Computed values

Formula	Symmetry	Functional	Lowest optical phonon at the zone centre (negative if imaginary) [cm⁻¹]
Ni₅Pt₆Zn	Immm, orthorhombic	DFT-PBEsol	80.75